DFT results

We ran DFT (PBEsol) on a S dopant on a N site (S_N) (next to 2 Nb and 4 Ta) in N3Nb2Ta [Amm2, orthorhombic] (doped with 6.67% sulfur) and found that its D(E) averaged from about 0.4 eV below to about 0.4 eV above EF is 0.097 states/eV per atom.

When Cu3Au-type Au3Li(111) surface (film thickness 6.9 Å) is calculated with DFT-LDA (remark: doubtful: it includes the strain energy of another functional's geometry), the γ_surf is 1.17 J/m2.

When polar orthorhombic O2Zr(010) surface (film thickness 5.1 Å) is calculated with DFT (PBE), the γ_surf is 1.37 J/m2. Experimentally, O2Zr (monoclinic, P21/c) has a mean surface energy of 2.9 J/m² (surface enthalpy, hydrated surface, averaged over facets, calorimetry on nanoparticles).

We ran DFT (PBEsol) on AlN2W(11-20) surface [P3m1, trigonal] (film thickness 5.9 Å) and found that its theoretical Eg (direct) is 0.397 eV.

When CdSe3Zn2(010) surface [Imm2, orthorhombic] (film thickness 6.2 Å) is calculated with PBE0@PBE, the electron affinity χ is 3.55 eV.

We ran DFT (PBEsol) on CoNiRu2 [Pmmm, orthorhombic] (remark: without LO-TO splitting) and found that its highest optical phonon frequency at Γ is 248 cm⁻¹.

We ran revTPSS on a film, in (110) orientation, of N2ScY (~10 Å slab cut parallel to {100} of the cubic parent structure, with In occupying the outermost Y sites) and found that its theoretical Eg (direct) is 0.597 eV.

When Pb4Se5Sn(110) surface [I4/mmm, tetragonal] (film thickness 12.1 Å) is calculated with DFT-LDA, the theoretical bandgap is 0.59 eV.